First-principles data

Sn₄Au₃Ag₅O₁₂ (P6̄2m), wavelength: 633, thickness: 10 / r2SCAN / absolute reflectance anisotropy between polarizations at 633 nm 4 points